{"compound": "FeOCl-type titanium nitride bromide", "method": "r2SCAN+D4", "NQR transition frequency ν(⁷⁹Br) [MHz]": 51.37}
{"compound": "WOBr4 (tungsten oxytetrabromide)", "space_group": "I4", "method": "r2SCAN+D4", "NQR transition frequency ν(⁷⁹Br) [MHz]": 98.7}
{"compound": "NBrO3", "space_group": "Cm", "method": "r2SCAN+D4", "NQR transition frequency ν(⁷⁹Br) [MHz]": 494.47}
{"compound": "AuOBr", "space_group": "C2/c", "method": "r2SCAN+D4", "NQR transition frequency ν(⁷⁹Br) [MHz]": 270.9}